Calculated properties

Cr<sub>2</sub>TiW<sub>2</sub>N<sub>5</sub> (P3m1), neutral Cr vacancy (site 1 of 2), 40-atom cell
functional: r2SCAN meta-GGA
remark: doubtful
DOS near E<sub>F</sub> (about ±0.4 eV): 0.295 states/eV per atom
spin polarization P close to the Fermi level: 36.96 %
net magnetic moment of the simulation cell (spin only): 12.24 μB
largest single-site spin moment (m<sub>max</sub>): 2.406 μB

Cs<sub>2</sub>TiClBr<sub>5</sub> (I4mm), (100) face, 11.2 Å film
functional: DFT (PBEsol)
IP: 6.26 eV

Ta<sub>5</sub>Si<sub>3</sub>N (P6<sub>3</sub>/mcm), neutral Si vacancy, 36-atom cell, from the pure elements
functional: DFT (PBEsol)
E<sub>form</sub>: 2.99 eV

Ta<sub>5</sub>Pt (C2/m), (100) face, 14.4 Å film
functional: r2SCAN+SOC
calculated band gap: 0.00 eV